Simulation summary

compound; case; functional; remark; result
otherwise H-covered Si(110); "band of the Si-H stretch of SiH bonded to three Si (mixed with the antisymmetric Ge-H stretch of GeH3 bonded to Ge; 2 modes per cell) at the reacting site after the step Ge2H6(g) → GeH3* + GeH3* (at two bonded surface atoms (bare Ge and bare Ge)), 1.3 nm² cell"; rev-vdW-DF2; the product may have lower forms; harmonic vibrational frequency (intensity-weighted average) 2095 cm⁻¹
adsorbate-free W(110); "band of the C-C stretch of CH bonded to two C and W (mixed with the bend of CH bonded to two C and W; bend of CH bonded to two C and two W; the 3rd highest in wavenumber of 3 such; one mode per cell) at the reacting site after the step aniline → NHPh* + H* (aniline dissociates at a bond to H), A_cell = 1.1 nm²"; r2SCAN+rVV10; the product may have lower forms; "average bond length for the stretching mode 1.454 angstrom; bond-projected interatomic force constant in Cartesian coordinates 23.4 eV/Å²; fraction of the band's vibrational character from the assigned motion 36 %"
(101) surface of α-cristobalite SiO2 with a single-silanol density of 4.9 nm⁻²; "etch step (*O)3SiF + H2O(g) → (*O)2SiF(OH) + *OH (H2O breaking the Si-O back bond; biaxially strained by -2%), 1.57 nm² slab model"; r2SCAN+rVV10; not checked against measurements; "E_ads of the reactant (negative if bound) -0.71 eV; energy of the product state with respect to the non-interacting reactants -0.08 eV; reaction energy ΔE at the best site identified (product minus isolated reactants) -0.28 eV"
gas-phase oxidative addition NbCp(CO)3 + SiH2Cl2 → Nb(SiH2Cl)CpCl(CO)3; -; r2SCAN-D4//ωB97X-D3(BJ); "the same calculation in ωB97M-V missed its lab check on activation energies; part of the path wasn't followed, so the barrier may be higher"; H(TS) − H(separated reactants) at 298 K on the singlet (S = 0) surface -25.6 kJ/mol
gaseous AlMe(iPr); name: isopropyl(methyl)aluminium; G0W0@ωB97X-D3(BJ)//ωB97X-D3(BJ); not checked against measurements; "electron binding energy of occupied level 1, numbered downward from the highest with degenerate levels taken together 7.2 eV; electron binding energy of occupied level 2, numbered downward from the highest with degenerate levels taken together 9.2 eV; electron binding energy of occupied level 3, numbered downward from the highest with degenerate levels taken together 9.6 eV; electron binding energy of occupied level 4, numbered downward from the highest with degenerate levels taken together 11.7 eV; electron binding energy of occupied level 5, numbered downward from the highest with degenerate levels taken together 12.0 eV; electron binding energy of occupied level 6, numbered downward from the highest with degenerate levels taken together 12.1 eV"
surface reaction BH2N(C(CH3)(NCH3))(CH3)(ads) → Me-amd(ads) + BH2(ads) on Ru(10-15); Me-amd: N,N'-dimethylacetamidinate; harmonic transition-state theory on rev-vdW-DF2; "this method missed its lab check on barriers; a lower, chelated state may have been missed"; "lg(k_fwd/s⁻¹) at 200 °C 5.2; lg(k_fwd/s⁻¹) at 300 °C 6.8; lg(k_fwd/s⁻¹) at 400 °C 7.8"
CH2CH2NH2(ads) → CHCH2NH2(ads) + H(ads) on CoSi2(110) with mixed Co/Si termination; -; optB88-vdW//rev-vdW-DF2; not checked against measurements; reaction energy for separately adsorbed reactants and products 0.22 eV
polar orthorhombic (Pca21) HfO2 with La on 6.25% of the cation sites and compensating vacancies on 1.56% of the O sites; (001) film at 0% biaxial strain, one quasi-random Hf30La2O63 cell; LDA; not checked against measurements; "average clamped static dielectric constant 22.0; κ along the surface normal of the film (static, fixed strain) 22.6; average high-frequency dielectric constant ε_∞ 5.14; κ along the long axis a (static, fixed strain) 19.8; static dielectric tensor component ε_22 at constant strain 23.6; static dielectric tensor component ε_33 at fixed strain, with 3 along the polar axis c 22.6"
one Ca interstitial in phosphorus-doped silica glass with one P per eight Si; 0 charge state, average over supercells; r2SCAN; the glass is a bond-switching model; "Bader charge of Ca in the initial state of the migration 1.64 e; net spin moment at the start of migration 0.0 μB; shortest interatomic distance to Ca in the initial state of migration 2.19 angstrom; initial-state strain energy of the glass matrix for migration 7.04 eV"
bare TiN(100) surface; one impact of a neutral 25 eV Kr atom, normal incidence, aimed 0.1 Å from the highest Ti atom, along a line passing 0.10 Å from Ti 0.2 Å below the top and 0.10 Å from N 2.2 Å below the top, slab at 0 K, depths measured down from the host's highest atom, negative above it; r2SCAN molecular dynamics; one trajectory, not a mean; "instantaneous depth of the bombarding particle 77.2 fs into the trajectory -1.14 angstrom; instantaneous depth of the bombarding particle 110.7 fs into the trajectory -1.73 angstrom; instantaneous depth of the bombarding particle 131.1 fs into the trajectory -2.39 angstrom; instantaneous depth of the bombarding particle 148 fs into the trajectory -3.00 angstrom; instantaneous depth of the bombarding particle 185.3 fs into the trajectory -4.38 angstrom; instantaneous depth of the bombarding particle 202.2 fs into the trajectory -5.00 angstrom"
unsupported 6-cation-layer slab model of the (111) surface of cubic fluorite CeO2 (Fm-3m); dopants in the second cation layer: 1 Zr for Ce in a bare 1×2 cell of 102 Å²; r2SCAN+rVV10; not checked against measurements; "solution energy (taking up monoclinic ZrO2 and giving off fluorite CeO2) 0.552 eV per Zr; vacuum-level step change ΔΔE_vac (doped minus undoped, dopant side minus opposite side) 0.00 eV"
gas-phase abstraction Cu(P(CH3)3)Cp + NH2 → Cu(P(CH2)(CH3)2)Cp + NH3; -; r2SCAN-D4//ωB97X-D3(BJ); "the same calculation in ωB97M-V missed its lab check on activation energies; the saddle lies below the separated products"; enthalpic barrier at 298 K from infinitely separated reactants along the doublet reaction path -34.7 kJ/mol